Computed values

DFT-r2SCAN gives Hf<sub>3</sub>Sn<sub>2</sub>C<sub>2</sub> (space group P-3m1, No. 164) a bulk modulus B of 140 GPa.